ωB97M-V//r²SCAN+rVV10 predicts that butylsilane adsorbed on a-SiO₂ (4.1 OH/nm²) (1.45 nm² periodic slab model) (remark: not checked against measurements; one patch of a glass that a learned potential made; the slab has a lower form) has a molecular adsorption energy, E(surface + molecule) − E(surface) − E(molecule) of -0.77 eV.